| Formula | Space group | System | Theory | Remark | Result |
|---|---|---|---|---|---|
| MgTiF₆ | #225 | - | TPSSh | - | calculated smallest direct gap 5.979 eV |
| GaAl₃As₂Sb₂ | #156 | - | GGA-PBEsol | - | elastic constant C44 25.78 GPa; Poisson's ratio (Hill average) 0.277; Vickers hardness (empirical estimate) 4.689 GPa; longitudinal speed of sound in a polycrystal 4.808 km/s; transverse speed of sound in a polycrystal 2.668 km/s; elastic Debye temperature 299.1 K |
| GaAlNP | R3m | +1% biaxial strain in the (0001) plane | r2SCAN meta-GGA | - | volume 16 Å³ per atom |
| Cu2HgGeS3Te | Cm | - | r2SCAN meta-GGA | doubtful: the gap is so narrow that the bands may be inverted | hole mass (harmonic mean over directions) 0.792 m_e |
| Ga₆Se₅S | #156 | - | MACE-MPA-0+D3(BJ) (machine-learned potential) | - | lowest optical phonon at the zone centre (negative if imaginary) 18.65 cm⁻¹ |
| LaAlWO₆ | #149 | - | GGA-PBEsol | - | elastic constant C33 185.0 GPa; elastic constant C44 53.11 GPa; Poisson's ratio (Hill average) 0.332; longitudinal speed of sound in a polycrystal 5.888 km/s; transverse speed of sound in a polycrystal 2.956 km/s; elastic Debye temperature 423.3 K |
| Sr2AgSi | Amm2 | - | MACE-MPA-0 (machine-learned potential) | doubtful: it relaxed to a cell whose proportions differ from the given one's by over 8%; without LO-TO splitting | highest zone-center phonon frequency 222 cm⁻¹ |
| AgRhSe₂ | #160 | - | TASK | - | calculated smallest direct gap 0.845 eV |